PET-MAD-S 1.6 (machine-learned potential) run on Al₂N₅Sc₃ (C2/m) finished: elastic Debye temperature = 958.1 K